Simulation summary

formula & system & functional & remark & result \\
\hline
O₂Si-back-bonded Si dangling bond near the SiO2/Si(110) interface & at a depth of 1.4 Å in amorphous SiO2 from interface 1 & HSE06 & one site in one model; one charge is only metastable; this method missed its lab check & 0/-1 trap level above the silicon valence band edge 1.54 eV; thermodynamic transition level (0/-1), energy below the conduction band minimum of Si -0.41 eV; ε(0/-1) − E_VBM, a-SiO2 5.07 eV; EC − Et (0/-1, a-SiO2) 2.40 eV \\
near-interface Si dangling bond (back bonds: 2 Si, 1 O) in Al2O3 on Si(001) & in the silicon, 0.6 Å away from interface 1 with Al2O3, top (001) face & HSE06 & one site in one model; this method failed its lab check & +1/0 trap level above the silicon valence band edge 0.58 eV; thermodynamic transition level (+1/0), energy below the conduction band minimum of Si 0.55 eV; ε(+1/0) − E_VBM, a-Al2O3 2.77 eV; EC − Et (+1/0, a-Al2O3) 2.67 eV; 0/-1 trap level above the silicon valence band edge 0.94 eV; thermodynamic transition level (0/-1), energy below the conduction band minimum of Si 0.18 eV \\
Si dangling bond (backed by two Si and one O) with Sb in place of the Si near the interface of HfO2 on Si(001) & in the silicon, 0.5 Å away from interface 1 with HfO2, top (001) face & TASK & one site in one model; the same calculation in HSE06 missed its lab check & 0/-2 trap level above the silicon valence band edge 0.95 eV \\
a Si dangling bond (backed by three Si) near the interface of HfO2/SiO2 on Si(001) & 0.7 Å into the Si from interface 4, the lower (001) face of Si against SiO2 & TASK & one site in one model; the same calculation in HSE06 failed its lab check & 0/-1 trap level above the silicon valence band edge 0.64 eV \\
an O vacancy near the interface of Hf0.5Zr0.5O2/SiO2 on Si(001) & 0.1 Å into the amorphous SiO2 from interface 3, the second interface of SiO2 with Hf0.5Zr0.5O2, at a site bonded to 2 Hf + 1 Zr & HISS & one site in one model; the same calculation in HSE06 missed its lab check & +1/0 trap level above the silicon valence band edge 0.54 eV \\
a Si vacancy near the interface of Si4O5N2 on Si(001) & 5.0 Å into the Si from interface 2, at a site bonded to 4 Si & HISS & one site in one model; one charge is only metastable; the defect moves or rebonds away from this site; the carrier is trapped on other atoms nearby; the same calculation in HSE06 missed its lab check & -1/-2 trap level above the silicon valence band edge 1.83 eV \\
near-interfacial nitrogen vacancy in the Si3N4/Si(001) system & 3.7 Å from interface 1 in a-Si3N4, coordinated by 3 Si & TASK & one site in one model; the same calculation in HSE06 missed its lab check & +1/0 trap level above the silicon valence band edge 0.27 eV; 0/-1 trap level above the silicon valence band edge 0.53 eV \\
near-interfacial oxygen vacancy in the Si2N2O/Si(001) system & 2.3 Å from interface 2 in a-Si2N2O, coordinated by 2 Si & TASK & one site in one model; one charge is only metastable; includes a wider rearrangement of the stack; the same calculation in HSE06 missed its lab check & +2/+1 trap level above the silicon valence band edge -0.19 eV; +2/0 trap level above the silicon valence band edge -0.83 eV; +1/0 trap level above the silicon valence band edge -1.47 eV \\
interstitial H near the interfaces of ZrO2 over SiO2 on Si(001) & 6.5 Å into Si, measured from interface 1, the upper (001) Si face in contact with SiO2, 2 Si bonds (q = +1), 1 Si bonds (q = -1) & TASK & one site in one model; its depth differs with its charge; the same calculation in HSE06 missed its lab check & +1/-1 trap level above the silicon valence band edge 0.66 eV \\